DFT results

When a neutral V(Si) center in orthorhombic SnSiO4 (#65) (in-plane biaxial strain of +0.8%, (001)-oriented ({001} in the tetragonal setting), supercell size 24 atoms) is calculated with PBE+D3(BJ), the cell spin magnetic moment is 3.978 Bohr magnetons and the largest single-site spin moment (m_max) is 0.356 Bohr magnetons.
When a Si(P) center in rhombohedral AlGaNP (#160) (1 of 7 replaced) is calculated with r2SCAN+D3(BJ) (remark: doubtful: the moment doesn't fit the electron count, so bands are partly filled on this k-mesh), the cell spin magnetic moment is 0.630 Bohr magnetons and the largest single-site spin moment (m_max) is 0.091 Bohr magnetons.
When a Mn(Si) center (site 3 of 8) in trigonal SiGe (#156) (1 of 24 replaced) is calculated with DFT-PBEsol (remark: doubtful: the moment doesn't fit the electron count, so bands are partly filled on this k-mesh), the cell spin magnetic moment is 3.246 Bohr magnetons and the largest single-site spin moment (m_max) is 3.127 Bohr magnetons.
When a neutral Al(Sb) center (site 2 of 2) in rhombohedral Al5P3Sb2 (#160) (periodic cell with 40 atoms) is calculated with DFT-PBE (remark: doubtful), the cell spin magnetic moment is 0.141 Bohr magnetons and the largest single-site spin moment (m_max) is 0.015 Bohr magnetons.
We ran DFT (r2SCAN) on a neutral V(Mg) center (site 1 of 2) in rhombohedral MgZn2O3 (#146) (periodic cell with 24 atoms) and found that its cell spin magnetic moment is 2 Bohr magnetons and its largest single-site spin moment (m_max) is 0.333 Bohr magnetons.
When Ga substituting for Si in Si2N2O (Cmc21) (1 in 12) is calculated with DFT-PBE, the cell spin magnetic moment is 0.907 Bohr magnetons and the largest single-site spin moment (m_max) is 0.112 Bohr magnetons.
We ran DFT-PBEsol on a neutral Se(K) center in tetragonal potassium selenide (K2Se) (#139) (24-atom supercell at +1.5% (001) epitaxial strain) and found that its cell spin magnetic moment is 1 Bohr magnetons and its largest single-site spin moment (m_max) is 0.260 Bohr magnetons.
We ran DFT-PBE on a Pb(In) center in tetragonal ScInAl2N4 (#82) (1 of 4 replaced) (remark: doubtful) and found that its cell spin magnetic moment is 0.371 Bohr magnetons and its largest single-site spin moment (m_max) is 0.055 Bohr magnetons.
We ran BLYP on a neutral Zn vacancy in Mg2CdZnO4 (Pmm2) (32-atom cell) (remark: doubtful: the moment doesn't fit the electron count, so bands are partly filled on this k-mesh) and found that its cell spin magnetic moment is 0.940 Bohr magnetons and its largest single-site spin moment (m_max) is 0.133 Bohr magnetons.
When As substituting for S (site 2 of 3) in Sn4S7Se (R3m) (1 in 14) is calculated with PW91 (remark: doubtful: the moment doesn't fit the electron count, so bands are partly filled on this k-mesh), the cell spin magnetic moment is 0.778 Bohr magnetons and the largest single-site spin moment (m_max) is 0.289 Bohr magnetons.
We ran PBE+D3(BJ) on a Sb(Hf) center in 1T-hafnium disulphide (1-in-9 doping, with +3% equibiaxial strain parallel to (0001)) (remark: doubtful) and found that its cell spin magnetic moment is 0.749 Bohr magnetons and its largest single-site spin moment (m_max) is 0.095 Bohr magnetons.
When a N(O) center in rhombohedral barium titanium oxide (dopant: N, 4.76%) is calculated with DFT-PBE, the cell spin magnetic moment is 1 Bohr magnetons and the largest single-site spin moment (m_max) is 0.477 Bohr magnetons.
When a neutral V(Si) center (site 2 of 2) in orthorhombic GeSi3O8 (#65) (periodic cell with 24 atoms) is calculated with DFT-PBEsol (remark: doubtful: the moment doesn't fit the electron count, so bands are partly filled on this k-mesh), the cell spin magnetic moment is 2.975 Bohr magnetons and the largest single-site spin moment (m_max) is 0.475 Bohr magnetons.
When a neutral Cu-on-Cr antisite in CuCrS2 (R3m) (28-atom cell) is calculated with DFT-PBEsol (remark: doubtful: the moment doesn't fit the electron count, so bands are partly filled on this k-mesh), the cell spin magnetic moment is 16.14 Bohr magnetons and the largest single-site spin moment (m_max) is 2.715 Bohr magnetons.
When a neutral V(Ca) center in hexagonal CaFCl (#194) (periodic cell with 24 atoms) is calculated with RPBE, the cell spin magnetic moment is 2 Bohr magnetons and the largest single-site spin moment (m_max) is 0.172 Bohr magnetons.
We ran DFT-PBE on a neutral Cu(i) center in trigonal La3Sc2InN6 (#156) (periodic cell with 36 atoms) (remark: doubtful) and found that its cell spin magnetic moment is 0.346 Bohr magnetons and its largest single-site spin moment (m_max) is 0.020 Bohr magnetons.